r2SCAN meta-GGA predicts that an extra O atom in amorphous Ta4N5 (in one cell, at the most stable site, with nearby atoms Ta 1.96, Ta 2.12, Ta 2.14 Å away, without zero-point energy) (remark: not checked against measurements; a most stable site has a host atom moved to another place, and a lower one may have been missed; a learned potential made the glass) has a lowest site solution energy per atom referenced to gaseous O2 in its triplet state of -4.38 eV.
harmonic transition-state theory on optB88-vdW//rev-vdW-DF2 gives the elementary step Si3H8* → SiH3SiH2* + SiH3* over the Si termination of hexagonal MoSi2(10-11) (remark: the same calculation in rev-vdW-DF2 missed its lab check on barriers; a bond is so stretched that an adsorbate may be little more than its pieces; a lower path, on which other bonds change too, may exist; further bonds break past the saddle) a lg(k_rev/s⁻¹) at 300 °C, site-normalised, unit coverages of -5.8.